1. Hf3C2N (P-3m1, No. 164), neutral vacant nitrogen site (VN), 54-atom cell, from the pure elements: PET-MAD-S 1.6 (machine-learned potential) E_f 3.87 eV